Task: estimate the rSCAN result for Ti<sub>3</sub>Si (Pm-3m) (remark: doubtful: the average over energy may be far from the value at the Fermi level itself, and can even change the other way).
Answer: density of states within about 0.2 eV of the Fermi energy 1.027 states/eV per atom